First-principles data

the aqueous cleavage of the Ge-O bond of GeH(GeH3)2-OH (a cluster model of germanium) by F⁻, 3 further explicit waters, etchant at 1 mol/L, associative path
functional: ωB97M-V/SMD//B3LYP-D4
remark: this method missed its lab check
electronic energy of the reactant complex relative to the isolated reactants: -42.7 kJ mol⁻¹
ΔE_elec of the first intermediate (adduct) vs. separated reactants: -24.3 kJ mol⁻¹
ΔE(TS2, H transfer) relative to separated reactants: 16.8 kJ mol⁻¹
electronic energy of the adduct intermediate IM2 with respect to the separated reactants: 16.1 kJ mol⁻¹
electronic energy of the product complex relative to the isolated reactants: -23.9 kJ mol⁻¹

aqueous cleavage of the Sn-O bond of Sn(OH)3-OSn(OH)2CH3 (a cluster model of a tin-oxo resist) by water, model with 3 extra explicit waters, bond hydrolysis in pure water
functional: ωB97M-V/SMD//B3LYP-D4
remark: this method missed its lab check; includes the metal's uptake of water; the metal may hold too few waters; forms with a further bridge, which can be much lower, were left out
electronic energy of the reactant complex relative to the isolated reactants: -123.9 kJ mol⁻¹
transition-state electronic energy for Sn–O bond cleavage relative to separated reactants: -84.4 kJ mol⁻¹
electronic energy of the product complex relative to the isolated reactants: -86.9 kJ mol⁻¹

wet-etch reaction in which HF in water breaks the Si-Si bond of silicon modeled as a Si(SiH3)2(OH)-SiH3 cluster, 2 extra explicit H2O, [etchant] = 1 M, associative pathway
functional: ωB97M-V/SMD//B3LYP-D4
remark: this method missed its lab check
electronic energy of the reactant complex relative to the isolated reactants: -31.3 kJ mol⁻¹
electronic energy of TS1 (Si–F bond formation and 2 H transfers) relative to the separated reactants: 14.2 kJ mol⁻¹
electronic energy of the adduct intermediate relative to the separated reactants: 7.8 kJ mol⁻¹
electronic energy of the second transition state relative to the separated reactants (Si-Si breaks and 2 H transfers): 50.7 kJ/mol
electronic energy of the product complex relative to the isolated reactants: -131.7 kJ mol⁻¹

aqueous Mo-O scission with H2SO4 as the etching species (MoO2(OH)-OMoO2OH cluster for MoO3), 1 M pre-complexed etchant, +3 explicit H2O, new metal-ligand bond forms first
functional: ωB97M-V/SMD//B3LYP-D4
remark: this method missed its lab check; includes the metal's uptake of water; the metal may hold too few waters; forms with a further bridge, which can be much lower, were left out
electronic energy of the reactant complex relative to the isolated reactants: -60.3 kJ mol⁻¹
ΔE‡_el (separated reactants → TS1, Mo-O bond formation): -41.3 kJ mol⁻¹
electronic energy, with respect to the isolated reactants, of the intermediate with the bond unbroken and a new group other than H2O bound to the metal centre: -91.6 kJ mol⁻¹
electronic energy of the product complex relative to the isolated reactants: -25.7 kJ mol⁻¹

water-induced Si–O bond scission in aqueous Si(OH)3-OSiF3 (a molecular model of SiO2), neat H₂O, associative path, 3 added explicit H₂O
functional: ωB97M-V/SMD//B3LYP-D4
remark: this method missed its lab check
electronic energy of the reactant complex relative to the isolated reactants: -46.9 kJ mol⁻¹
ΔE‡_el (separated reactants → TS1, Si-O bond formation): -20.8 kJ mol⁻¹
ΔE_elec of the first intermediate (adduct) vs. separated reactants: -27.2 kJ mol⁻¹
ΔE(TS2, H transfer) relative to separated reactants: -15.3 kJ mol⁻¹
electronic energy of the adduct intermediate IM2 with respect to the separated reactants: -14.7 kJ mol⁻¹
electronic energy ΔE of the third TS (rupture of the Si–O bond) measured from the isolated reactants: 12.2 kJ mol⁻¹

ring opening of Si(OH)2O(SiH2O), a cluster model of strained SiO2, by HF2⁻ in aqueous solution at the Si–O bond of Si(OH)2-O, 3 extra explicit H2O, [etchant] = 1 M, associative pathway
functional: ωB97M-V/SMD//B3LYP-D4
remark: this method missed its lab check
electronic energy of the reactant complex relative to the isolated reactants: -58.4 kJ mol⁻¹
electronic energy of the first transition structure (Si–F formation accompanied by H transfer) measured from the reactants at infinite separation: -47.9 kJ mol⁻¹
electronic energy of the adduct intermediate relative to the separated reactants: -99.0 kJ mol⁻¹
electronic energy of TS2 (Si-O bond cleavage and H transfer) relative to the separated reactants: -97.9 kJ mol⁻¹
electronic energy of the product complex relative to the isolated reactants: -170.2 kJ mol⁻¹

Si–O bond cleavage in Si(OSiH3)(OH)2-OSiH3 (a cluster model of SiO2) by H2F3⁻ in aqueous solution, 3 extra explicit H2O, [etchant] = 1 M, associative pathway
functional: ωB97M-V/SMD//B3LYP-D4
remark: this method missed its lab check
electronic energy of the reactant complex relative to the isolated reactants: -60.9 kJ mol⁻¹
ΔE‡_el (separated reactants → TS1, Si-F bond formation): -33.0 kJ mol⁻¹
electronic energy of the adduct intermediate relative to the separated reactants: -47.5 kJ mol⁻¹
relative electronic energy of TS2 (Si–O scission with 2 H transfers, separated reactants = 0): -38.4 kJ mol⁻¹
electronic energy of the product complex relative to the isolated reactants: -64.9 kJ mol⁻¹

the aqueous cleavage of the In-O bond of In(OH)2(H2O)-OSi(OH)3 (a cluster model of a silicate of In) by HF, 3 further explicit waters, etchant at 1 mol/L, a path on which the metal first binds the new group
functional: ωB97M-V/SMD//B3LYP-D4
remark: this method missed its lab check; includes the metal's uptake of water; the metal may hold too few waters; forms with a further bridge, which can be much lower, were left out
electronic energy of the reactant complex relative to the isolated reactants: -116.5 kJ mol⁻¹
ΔE‡_el (separated reactants → TS1, In-F bond formation): -101.4 kJ mol⁻¹
first-intermediate electronic energy (after the metal binds a new group other than water, before bond cleavage) referenced to the reactants at infinite separation: -130.8 kJ mol⁻¹
ΔE_elec of transition state TS2 (2-fold H transfer) vs. separated reactants: -87.9 kJ mol⁻¹
Eel(INT2) − Eel(separated reactants) with the bond intact and a new non-H2O ligand on the metal: -108.7 kJ mol⁻¹
electronic energy ΔE of the third TS (rupture of the In–O bond) measured from the isolated reactants: -96.3 kJ mol⁻¹